{"formula": "Mn3Nb2Ge", "sg": "P63/mmc, no. 194", "xc": "DFT (r2SCAN)", "density of states within about 0.4 eV of the Fermi energy [states/eV per atom]": 0.840, "DOS spin polarization near E_F [%]": 4.23, "largest atomic spin magnetic moment [Bohr magnetons]": 2.024}
{"formula": "Ge9Si2C", "sg": "P3m1, no. 156", "xc": "hybrid DFT (HSE06)", "density of states within about 0.4 eV of the Fermi energy [states/eV per atom]": 0.055}
{"formula": "Cu3LaGe2", "sg": "P63/mmc, no. 194", "xc": "hybrid DFT (HSE06)", "density of states within about 0.4 eV of the Fermi energy [states/eV per atom]": 0.314}
{"formula": "Pt3ZrS2Se6", "sg": "P3m1, no. 156", "xc": "MS1", "density of states within about 0.4 eV of the Fermi energy [states/eV per atom]": 0.123}
{"formula": "Zn6Ca5Sr", "sg": "C2/m, no. 12", "case": "neutral zinc vacancy (next to 7 Ca, 1 Sr and 6 Zn), 36-atom supercell", "xc": "GAM", "density of states within about 0.4 eV of the Fermi energy [states/eV per atom]": 0.715}
{"formula": "Ga2In2STe3", "sg": "R3m, no. 160", "case": "neutral tellurium vacancy (next to 6 In), 32-atom supercell", "xc": "DFT-PBEsol", "density of states within about 0.4 eV of the Fermi energy [states/eV per atom]": 0.367}
{"formula": "Mn3TeO8", "sg": "P2, no. 3", "case": "neutral oxygen vacancy (site 1 of 4), 24-atom supercell", "xc": "DFT-PBEsol", "density of states within about 0.4 eV of the Fermi energy [states/eV per atom]": 0.293, "DOS spin polarization near E_F [%]": 21.78, "total spin magnetic moment of the cell [Bohr magnetons]": 20, "largest atomic spin magnetic moment [Bohr magnetons]": 3.099}
{"formula": "WB", "sg": "C2/c", "case": "Pb substituting for W, 1 in 14", "xc": "DFT (LDA)", "density of states within about 0.4 eV of the Fermi energy [states/eV per atom]": 0.411}